Al2InN3 (11-20) in P3m1, #156, 8.1 Å slab; HSE06@PBE; conduction band minimum below the vacuum level: 3.90 eV
SnO2 in P3121, (0001) surface, 6.4 Å film; r²SCAN; conduction band minimum below the vacuum level: 6.18 eV; vs experiment: SnO2 (rutile, P42/mnm): electron affinity = 4.5 eV (approximate, from conduction band minimum versus vacuum)
1T-HfS2 in P-3m1, sheet, 4 layers; PBE+D3(BJ); conduction band minimum below the vacuum level: 5.23 eV
AgGaTe2 in I-42d, (110) surface, 8.9 Å film; LDA; conduction band minimum below the vacuum level: 4.18 eV
ordered InSe0.5S0.5, two-dimensional crystal; LDA (remark: doubtful); conduction band minimum below the vacuum level: 4.65 eV
PbGeSSe in Pmn21, (100) surface, 8.0 Å film; HSE06; conduction band minimum below the vacuum level: 3.62 eV
ordered In0.4Ga0.2Al0.4As (11-20) in R3m, #160, 6.3 Å slab; LDA; conduction band minimum below the vacuum level: 4.79 eV
rutile GeO2 (100) in P4_2/mnm, #136, 8.9 Å slab; GGA-PBE; conduction band minimum below the vacuum level: 6.16 eV
ordered NaBiS1.5Te0.5 (010) in Cm, #8, 8.3 Å slab; LDA; conduction band minimum below the vacuum level: 3.53 eV
TiSiO4 (110) in Imm2, #44, 4.9 Å slab; LAK; conduction band minimum below the vacuum level: 5.65 eV
MgCdZn4O6 in Cm, (010) surface, 10.0 Å film; vdW-DF-cx; conduction band minimum below the vacuum level: 4.94 eV
ordered GeS0.5Se0.5, neutral sulfur vacancy defect (VS) in a sheet, 32-site supercell; LDA (remark: doubtful); conduction band minimum below the vacuum level: 3.91 eV